DFT results

r²SCAN predicts that Al2ZrO5 [C2/c] has a crystallographic density Dx of 4.56 g/cm³, a formation energy with respect to competing phases of 137 meV per atom and an energy of cohesion of 6.72 eV per atom. r²SCAN gives ScOsO4 [I41md] a maximum altermagnetic spin splitting of 0.63 eV and an avg. altermagnetic splitting ΔE_avg of 0.150 eV. r²SCAN gives the (4-3-11) surface of Sr7Sn(BO3)6 [R-3] (remark: may be polar) a specific surface energy of 1.06 J/m^2. r²SCAN gives Nb2O3 [Pbcn] a crystallographic density Dx of 7.04 g/cm³, an energy of cohesion of 6.84 eV per atom and a D(EF) of 0.203 per eV per atom. r²SCAN gives CoPd3Se4 [P4_2/m] a K0 of 99 GPa. r²SCAN predicts that Sr3NiZn2Sb4 [R-3m] has a calculated energy band gap of 0.00 eV. r²SCAN predicts that an Ag2HgZnF4(110) slab [I-42m] has an ionization potential of 5.96 eV. r²SCAN predicts that CoAlB [Pmmm] has a magnetic moment of 0.16 μ_B/atom. r²SCAN gives CoAl2 [P-62m] a shear modulus μ of 80 GPa and a tensile modulus of 204 GPa. r²SCAN gives Ca2MgZnAs2Cl2 [P3m1] a K0 of 22 GPa. r²SCAN gives the (2-1-13) surface of BaCa2(AsO4)2 [R-3] a specific surface energy of 0.79 J/m^2. r²SCAN+rVV10 gives the (011) surface of MgSO4 [Cmcm] a specific surface energy of 0.77 J/m^2. r²SCAN gives Mn2VGe [Fm-3m] a shear modulus μ of 46 GPa and a tensile modulus of 121 GPa. r²SCAN gives Ca2LuY2Co5C5 [P-4m2] a crystallographic density Dx of 5.65 g/cm³, a formation energy with respect to competing phases of 88 meV per atom, an energy of cohesion of 5.43 eV per atom and a D(EF) of 0.46 per eV per atom. r²SCAN predicts that the (010) surface of Ba2NiAs2 [Cmcm] (no spin) has a work function φ of 1.40 eV. r²SCAN gives ScZn3 [R-3m] (ISPIN = 1) a crystallographic density Dx of 6.23 g/cm³, an energy of cohesion of 2.45 eV per atom and a D(EF) of 0.578 per eV per atom.